Computed values

Formula & Space group & Functional & ΔH$_{f}$ [eV per atom] \\
\hline
MgAu$_{4}$Zn$_{2}$ & I4/mmm, tetragonal & r2SCAN meta-GGA & -0.3 \\